Computed values

(111) L12 lanthanum tristannide surface in Pm-3m, No. 221, slab thickness = 5.6 Å | DFT (PBE) (remark: doubtful) | density of electronic states g(E) within roughly 0.2 eV on either side of the Fermi level: 0.687 states/eV per atom
monoclinic LaYC$_2$I$_2$ in Cm, No. 8 | PBE+D3(BJ) | heat of formation: -1.08 eV/atom
trigonal Ge$_2$Sc$_2$S$_5$ in P-3m1, No. 164 | rev-vdW-DF2 | unit-cell edge length a: 3.760 Å | lattice parameter c: 15.17 Å | mass per unit volume: 3.534 g cm⁻³ | mean distance to the closest neighbouring atom: 2.596 Å | average layer spacing d$_{avg}$: 15.17 Å
cubic Laves phase CaAl$_2$, neutral antisite Al on the Ca sublattice (Al$_{\mathrm{Ca}}$), 24 atoms per supercell | PBEsol+D3(BJ) | density of electronic states g(E) within roughly 0.4 eV on either side of the Fermi level: 0.509 states/eV per atom